Task: estimate the r²SCAN result for V3Fe5 [Im-3m].
Answer: average V Bader charge 0.82 e and average Fe Bader charge -0.49 e

Q: What does r²SCAN give for Y₂CoB₁₀ [Pbam]?
A: The average Y Bader charge is 1.93 e, the average Co Bader charge is -0.02 e and the average B Bader charge is -0.38 e.

Task: estimate the r²SCAN result for apatite-type Ba₁₀(PO₄)₆S.
Answer: average Ba Bader charge 1.65 e, average P Bader charge 3.85 e, average O Bader charge -1.59 e and average S Bader charge -1.44 e

Q: What does r²SCAN give for Y₂Co₃NiP₄ [P4̄m2]?
A: The average Y Bader charge is 1.75 e, the average Co Bader charge is -0.11 e, the average Ni Bader charge is -0.07 e and the average P Bader charge is -0.77 e.

Task: estimate the r²SCAN result for Mg2InGa4 [P1].
Answer: average Mg Bader charge 1.50 e, average In Bader charge -0.34 e and average Ga Bader charge -0.66 e

Q: What does r2SCAN+U give for Ba₂CuTi₂F₁₄ [C2/c]?
A: The average Ba Bader charge is 1.78 e, the average Cu Bader charge is 1.44 e, the average Ti Bader charge is 2.57 e and the average F Bader charge is -0.72 e.

Task: estimate the r²SCAN result for NaLi₂IrCl₆ [R3].
Answer: average Na Bader charge 0.88 e, average Li Bader charge 0.92 e, average Ir Bader charge 1.07 e and average Cl Bader charge -0.63 e

Q: What does r²SCAN give for Mg6Pd2Au [P-3m1]?
A: The average Mg Bader charge is 1.47 e, the average Pd Bader charge is -3.24 e and the average Au Bader charge is -2.35 e.

Q: What does r²SCAN give for yttrium scandate [R3̄]?
A: The average Y Bader charge is 2.20 e, the average Sc Bader charge is 2.10 e and the average O Bader charge is -1.43 e.

Task: estimate the r²SCAN result for SrCu₃P₂ [C2/m].
Answer: average Sr Bader charge 1.39 e, average Cu Bader charge 0.17 e and average P Bader charge -0.95 e

Task: estimate the r²SCAN result for AgGaAl [I4mm].
Answer: average Ag Bader charge -0.44 e, average Ga Bader charge -0.25 e and average Al Bader charge 0.69 e

Task: estimate the r2SCAN+U result for Fr3PuO4(OH)2·3H2O [C2/c].
Answer: average Fr Bader charge 0.91 e, average Pu Bader charge 2.75 e, average O Bader charge -1.14 e and average H Bader charge 0.60 e

Task: estimate the r²SCAN result for CsRbTc2O8 [R-3m].
Answer: average Cs Bader charge 0.94 e, average Rb Bader charge 0.91 e, average Tc Bader charge 2.57 e and average O Bader charge -0.87 e

Task: estimate the r²SCAN result for Ti₆CN [P3̄1c].
Answer: average Ti Bader charge 0.76 e, average C Bader charge -2.47 e and average N Bader charge -2.08 e

Q: What does r2SCAN+rVV10 give for As₂TeSe₆ [C2/m]?
A: The average As Bader charge is 0.63 e, the average Te Bader charge is 0.88 e and the average Se Bader charge is -0.36 e.

Q: What does r²SCAN give for monoclinic silicon pyrophosphate?
A: The average Si Bader charge is 3.40 e, the average P Bader charge is 3.93 e and the average O Bader charge is -1.61 e.

Q: What does r2SCAN+U+rVV10 give for PaTiI₆ [P3̄1m]?
A: The average Pa Bader charge is 2.04 e, the average Ti Bader charge is 1.38 e and the average I Bader charge is -0.57 e.

Task: estimate the r²SCAN result for AgAl₁₁O₁₇ [Ama2].
Answer: average Ag Bader charge 0.74 e, average Al Bader charge 2.58 e and average O Bader charge -1.71 e

Q: What does r2SCAN+U give for LiCaMoF₆ [P4₂nm]?
A: The average Li Bader charge is 0.93 e, the average Ca Bader charge is 1.69 e, the average Mo Bader charge is 2.17 e and the average F Bader charge is -0.80 e.

Task: estimate the r²SCAN result for YCoIrGe2 [I-4m2].
Answer: average Y Bader charge 1.75 e, average Co Bader charge -0.09 e, average Ir Bader charge -1.19 e and average Ge Bader charge -0.24 e

Q: What does r²SCAN give for K₄V₂O₅S₂ [C2/m]?
A: The average K Bader charge is 0.86 e, the average V Bader charge is 2.08 e, the average O Bader charge is -1.09 e and the average S Bader charge is -1.08 e.

Q: What does r²SCAN give for YMgCu₂Ga₂ [P3̄m1]?
A: The average Y Bader charge is 1.69 e, the average Mg Bader charge is 1.59 e, the average Cu Bader charge is -0.88 e and the average Ga Bader charge is -0.76 e.

Q: What does r2SCAN+rVV10 give for Tl₃BrCl₂ [Immm]?
A: The average Tl Bader charge is 0.71 e, the average Br Bader charge is -0.66 e and the average Cl Bader charge is -0.73 e.

Task: estimate the r²SCAN result for Ti₆TaIr₅ [Immm].
Answer: average Ti Bader charge 1.45 e, average Ta Bader charge -0.22 e and average Ir Bader charge -1.70 e

Task: estimate the r2SCAN+rVV10 result for Y₅In₂Bi₂ [Cmce].
Answer: average Y Bader charge 1.55 e, average In Bader charge -2.04 e and average Bi Bader charge -1.84 e

Q: What does r²SCAN give for Y₄ZrAs₅ [I4/m]?
A: The average Y Bader charge is 1.79 e, the average Zr Bader charge is 1.81 e and the average As Bader charge is -1.79 e.

Q: What does r2SCAN+U give for CsK₂NpCl₆ [P2₁/c]?
A: The average Cs Bader charge is 0.88 e, the average K Bader charge is 0.88 e, the average Np Bader charge is 2.11 e and the average Cl Bader charge is -0.79 e.

Q: What does r2SCAN+rVV10 give for LaY2As3 [P-3m1]?
A: The average La Bader charge is 1.65 e, the average Y Bader charge is 1.83 e and the average As Bader charge is -1.77 e.

Q: What does r²SCAN give for La₄Pd₃Si [Pmm2]?
A: The average La Bader charge is 1.37 e, the average Pd Bader charge is -1.37 e and the average Si Bader charge is -1.39 e.

Q: What does r2SCAN+rVV10 give for Ba₂NiIrSi₂ [P4̄m2]?
A: The average Ba Bader charge is 0.93 e, the average Ni Bader charge is -0.25 e, the average Ir Bader charge is -1.96 e and the average Si Bader charge is 0.18 e.

Task: estimate the r²SCAN result for Ru₄Rh₂Pt₃ [C2/m].
Answer: average Ru Bader charge 0.26 e, average Rh Bader charge -0.01 e and average Pt Bader charge -0.34 e

Task: estimate the r²SCAN result for KCaH₃ [Pnma].
Answer: average K Bader charge 0.81 e, average Ca Bader charge 1.50 e and average H Bader charge -0.77 e